Calculated properties

* orthorhombic Zn3CdSTe3 in Amm2: rSCAN hole conductivity effective mass (directional harmonic mean) 0.253 mₑ
* monoclinic ScHg2AgSe3S in Cm: DFT-PBEsol (remark: doubtful) hole conductivity effective mass (directional harmonic mean) 0.622 mₑ